Simulation summary

KLiCuPO4 [C2]; r2SCAN; STH level depth 2.26 eV; EST(h⁺) 1.16 eV
SrLaAlGeO6 [P4mm]; PBEsol; crystallographic density Dx 6.40 g/cm³; signed distance to the hull of all other phases (positive above) 21 meV per atom